Simulation summary

With DFT-r2SCAN, we obtain for LuCoH6 (R-3m) a reciprocal of the direction-averaged inverse hole effective mass of 0.338 m₀.
Calculations on Al5P2As2Sb (R3m) with optB88-vdW yield a volume of 23.6 Å^3/atom.
Calculations on Pb2ZrTiO6 (Cm) (-3% biaxial strain in the (010) plane) with DFT-r2SCAN yield an E(ε) − E(0) of 19.43 meV/atom and a mean in-plane stress (negative in compression) of -7.886 GPa.
Calculations on Ba2HfO4 (I4/mmm) with DFT-PBEsol yield a lattice thermal conductivity (κ_xx + κ_yy + κ_zz)/3 at 300 K of 3.488 W/m·K, a lattice thermal conductivity perpendicular to the c axis at 300 K of 3.831 W/m·K, a lattice thermal conductivity κ_L along c at 300 K of 2.801 W/m·K and a directionally averaged lattice thermal conductivity at 300 K without isotope scattering of 3.494 W/m·K.
Calculations on MgHg2S3 (Cc) (uniaxial strain ε = +3.6% along [010]) with MACE-MPA-0 (machine-learned potential) (remark: without LO-TO splitting) yield a highest Γ-point phonon frequency of 305 cm⁻¹.
With DFT-r2SCAN, we obtain for Nb3Ge2Sn (P3m1) a frequency of the lowest Γ-point optical mode (negative values denote imaginary frequencies) of 24.80 cm⁻¹.
Calculations on Cd2Si2PAs3 (C2) with HISS+SOC yield a reciprocal of the direction-averaged inverse hole effective mass of 0.224 m₀.
Calculations on ZnYSn2 (I4/mmm) with PET-OMat-S (machine-learned potential) yield a volume of 23.6 Å^3/atom.